Compound; Space group; Method; Remark; Formation energy [eV/atom]
TaIrGe; P-42m; optB86b-vdW; doubtful: it includes the strain energy of another functional's geometry; -0.4